Calculated properties

An S atom (in F3S; bonded to 3 F, and to Ni of the surface) of reacted SF6 (split into F3S (on Ni) and 3 × F (on Al)) on bare NiAl(110) (coverage 1.08 per nm²) was studied in r2SCAN+rVV10 (remark: other products may be lower), where its length of the shortest sulfur–fluorine bond equals 1.57 Å, its maximum bond distance r_max(S–F) equals 1.58 Å, its r(S_ads–Ni_surf) equals 1.96 Å and its height relative to the topmost heavy atom of the surface before adsorption equals 2.0 Å.